At the transition-state theory on rev-vdW-DF2//r2SCAN+rVV10 level, the reaction O-H* + HfCl4 → O-HfCl3* + HCl at a full inhibitor layer of acetylacetone (enol) (bound by Hacac + OH* → C5H7O2* + H2O; 2.5 per nm²), less one molecule per cell, on amorphous RuO2 film on Ru(0001) bearing 3.8 OH/nm² (model of the native oxide on Ru) (surface cell area 1.57 nm², p = 10 Pa) (remark: not checked against measurements; an unconfirmed saddle; its electronic state is in doubt; one patch of a glass that a learned potential made; with estimated vibrations) shows a common logarithm of the net per-site reaction rate in s⁻¹ at 150 °C, competition from other reactions ignored of 4.2, a common logarithm of the net per-site reaction rate in s⁻¹ at 250 °C, competition from other reactions ignored of 4.1 and a common logarithm of the net per-site reaction rate in s⁻¹ at 350 °C, competition from other reactions ignored of 4.1.

At the r2SCAN level, an In atom (bonded to 6 O; 2.61 Å from the defect) at interstitial H (charge +1; as a hydroxyl; nearest metals Zn at 2.4 Å, Zn at 2.5 Å, In at 2.6 Å, Ga at 2.9 Å and In at 3.0 Å) in melt-quenched amorphous InGaZnO4 (quench rate 3 K/ps) (remark: not checked against measurements; a learned potential made the glass; includes a lasting rearrangement of the glass; without the cell's charged background, about 0.2 eV higher per unit of positive charge; with the core hole its sign may differ) shows an In 1s XPS binding energy shift (initial-state approximation) referenced to the mean of all In sites in the defect-free film of -0.17 eV and an initial-state In 1s core-level binding energy shift relative to the same atom in the defect-free structure of -0.14 eV.

At the r2SCAN+rVV10 level, the polar Pca2₁ phase of HfO2 with 3.12 cat.% Te (σ = 0, single SQS configuration, Hf31TeO64) (remark: not checked against measurements) shows a unit-cell edge length a of 5.243 Å, a lattice constant b of 5.026 Å and a cell length c of 5.049 Å.

According to r2SCAN+rVV10, an unsupported slab model of β-Ga2O3(001) built from 6 cation layers of the C2/m crystal (2×1 slab with H2O adsorbed on both sides, 1 per 37 Å² on each, indexed to a 12.2 × 3.0 × 5.8 Å cell) (remark: not checked against measurements; sensitive to the arrangement of H) has an absolute value of the vacuum-level discontinuity across the film of 0.00 eV and an ionisation energy minus that of the adsorbate-free film (taken from the bulk valence band edge, mean of both sides) of -2.56 eV.